Formula; Space group; Case; experiment; Theory; Remark; Result
Fe3Mo; Pm-3n; on the lattice of CrFe3; -; r2SCAN; doubtful; "average nearest-neighbor distance 2.367 Å; avg. NN distance at the Mo site (12 neighbors) 2.571 Å"
triclinic Br4 Cd2 I4 Pb1 Sn1; P-1; +2.25% (100) biaxial strain, out-of-plane dimension fixed; -; LDA; -; effective mass of electrons 0.35 mₑ
triclinic Ba2 Na2 O2 S4 U1; P-1; -; -; PBEsol; -; theoretical min. direct gap 1.348 eV
Sr2Ca3Ir2; C2/m; -; -; mBEEF; -; formation energy per atom -0.11 eV atom⁻¹
gamma-gallium selenide; -; +1% uniaxial strain parallel to [11-20]; GaSe (phase not stated): hole mass 0.5 m_e (density-of-states, approximate value, p-type, Hall constant); rev-vdW-DF2; -; "reciprocal of the direction-averaged inverse hole effective mass 0.172 mₑ; strain energy 0.565 meV per atom; applied uniaxial stress (σ > 0 for tension) 0.789 GPa"
monoclinic Al1 In3 P2 Sb2; Pm; -; -; SevenNet-l3i5 (machine-learned potential); -; formation energy per atom -0.17 eV atom⁻¹
Ba2Au3Pb4As; P-4m2; -; -; r2SCAN+SOC; -; atomic volume 28.8 Å³ per atom
rhombohedral In4 N1 P1 Sb2; R3m; (0001) in-plane biaxial strain of -1.5%; -; MACE-MPA-0 (machine-learned potential); -; atomic volume 27.6 Å³ per atom
Ti3Co5Al4; Pmm2; -; -; PBEsol; -; maximum first-shell bond length around aluminum 3.212 Å
tetragonal Al5 Sr2 Zn3; P-4m2; -; -; PET-OMAD-S (machine-learned potential); -; K0 54 GPa
orthorhombic Ge1 Sc4 Se3; Cmmm; -; -; PET-OMat-S (machine-learned potential); without LO-TO splitting; highest optical phonon frequency at Γ 252 1/cm
Ga5Al3TeSe7; P3m1; -1.5% biaxial strain in the (0001) plane; -; r2SCAN+D3(BJ); -; theoretical min. direct gap 1.015 eV